* cubic strontium fluoride, on the r2SCAN structure: CAM-B3LYP calculated electronic band gap 12.14 eV